First-principles data

When monoclinic CdAg4Ge2S7 (Cc) is calculated with DFT-r2SCAN, the highest polar longitudinal frequency is 423 cm-1.
When rhombohedral ZnTeF6 (R-3) is calculated with DFT-r2SCAN, the highest polar longitudinal frequency is 533 cm-1.
When monoclinic gold gallium telluride (AuGaTe) (P21/c) is calculated with r2SCAN and r2SCAN+rVV10, the highest polar longitudinal frequency is 251 cm-1.
When Cs2SiF6 (Fm-3m) is calculated with DFT-r2SCAN, the highest polar longitudinal frequency is 773 cm-1.
We ran DFT-r2SCAN on monoclinic lithium strontium rhenium nitride (LiSr2ReN4) (P21/m) and found that its highest polar longitudinal frequency is 980 cm-1.
We ran r2SCAN+U and HSE06 on monoclinic cerium zirconium fluoride (CeZrF7) (P21) and found that its highest polar longitudinal frequency is 625 cm-1.
We ran r2SCAN and r2SCAN+rVV10 on Ge(SO4)2 (C2/c) and found that its highest polar longitudinal frequency is 1424 cm-1.
When orthorhombic AgSCN (Pnnm) is calculated with DFT-r2SCAN, the highest polar longitudinal frequency is 2179 cm-1.
When tetragonal copper beryllium gallium sulfide (CuBe2GaS4) (I-42m) is calculated with DFT-r2SCAN, the highest polar longitudinal frequency is 609 cm-1.
We ran DFT-r2SCAN on monoclinic AgZrO5As (C2/c) (remark: has imaginary modes) and found that its highest polar longitudinal frequency is 899 cm-1.
When monoclinic Cs2S2O3·H2O (C2/m) is calculated with DFT-r2SCAN, the highest polar longitudinal frequency is 3535 cm-1.
When monoclinic manganese palladium oxide (MnPdO4) (C2/m) is calculated with r2SCAN+U+rVV10 and HSE06, the highest polar longitudinal frequency is 686 cm-1.